## bare Ru(0001) surface, (cyclopentadienyl)tris(dimethylamido)hafnium adsorbed on a full inhibitor layer of methanesulfonic acid (bound by MeSO3H → CH3SO3* + ½ H2; 5.7 per nm²), less one molecule per cell,, 1.57 nm² periodic slab, gas held at 10 Pa
transition-state theory on rev-vdW-DF2//r2SCAN+rVV10 results
remark: not checked against measurements; with estimated vibrations
base-10 logarithm of the equilibrium fractional coverage of the intact adsorbate at 250 °C, without reactions: -10.6

## a-InGaZnO4 at a low density of 4.75 g/cm³, O atom (bonded to 2 In, 1 Ga and 1 Zn; 2.73 Å from the defect) at an O vacancy holding one H (charge +1; as H on metal; the missing O was bonded to 1 In, 1 Ga and 2 Zn; nearest metals Zn at 1.7 Å, Zn at 1.9 Å, Ga at 2.2 Å, In at 2.5 Å and Zn at 3.1 Å)
r²SCAN results
remark: not checked against measurements; a learned potential made the glass; without the cell's charged background, about 0.2 eV higher per unit of positive charge; with the core hole its sign may differ
initial-state O 1s core-level shift (CLS) from the mean O binding energy in the defect-free film: -0.15 eV
ΔE_B(O 1s, initial state) with respect to the same site in the defect-free cell: -0.05 eV

## HfCl4 adsorbed on H-terminated Ge(110), with one H on each top Ge atom, not dissociated, surface concentration 0.74E14 cm-2
rev-vdW-DF2//r2SCAN+rVV10 results
remark: not checked against measurements
E_ad (negative values indicate attraction to the surface): -0.35 eV

## SiO2(101) (α-cristobalite, 4.9 NH2/nm²), band of the rock of NH2 bonded to Si (2 modes per cell) at the reacting site after the step N-H* + Hf(NEtMe)4 → N-Hf(NEtMe)3* + HNEtMe, 1.6 nm² surface cell
rev-vdW-DF2 results
remark: not checked against measurements; one of several forms of this termination; the product may have lower forms
per-cell infrared absorption intensity for light polarized normal to the surface: 18 km/mol